Task: estimate the RPBE on r2SCAN geometries result for the recoil ejection of O from the surface of bare m-HfO2(-111) surface (PKA: O with 4 O–Hf bonds to the surface, depth from topmost atom: 1.94 Å, direction: outward normal, cell: 1.31 nm², temperature: 0 K) (remark: not checked against measurements).
Answer: unrelaxed removal energy of neutral O (all atoms fixed) 8.63 eV